[r²SCAN+rVV10] Co2AlSi2 [#164]: formation enthalpy = -0.47 eV per atom
[WC] InGa3P2As2 [R3m], +3.38% shear strain between [0001] and [1-100] (remark: doubtful: the gap is so narrow that the bands may be crossed or inverted): computed energy gap = 0.11 eV
[PBEsol] stannite Cu2CdSnS4: volume = 20.7 Å^3/atom
[r²SCAN] K2ScSbTe2S2 [#10]: volume = 29.9 Å^3/atom